According to transition-state theory on optB88-vdW//r2SCAN+rVV10 (no better than guessing on published processes), the initial uptake of (benzene)(1,3-cyclohexadiene)ruthenium after the inhibitor (dimethylamino)trimethylsilane (100 Pa; a layer with a one-molecule gap in each cell wherever it stays) on clean ruthenium (0001) versus OH-terminated amorphous SiO$_{2}$ (4.1 OH/nm²) (at 10 Pa precursor) (remark: r2SCAN+rVV10 missed its lab check on sticking probabilities; first steps on ideal surfaces, not a film's selectivity; one patch of a glass that a learned potential made; the limits are for a further step that takes 1 s or no time; the slab has a lower form; this approach missed its lab check on selectivity; uptake on Ru(0001) may be too high; uptake on SiO2 is rough) has a lower limit of log10 of the uptake rate on Ru(0001) over that on SiO2 (150 °C) of 11.0, a lower limit of log10 of the uptake rate on Ru(0001) over that on SiO2 (250 °C) of 9.9, a upper limit of log10 of the uptake rate on Ru(0001) over that on SiO2 (150 °C) of 17.2 and a upper limit of log10 of the uptake rate on Ru(0001) over that on SiO2 (250 °C) of 17.6.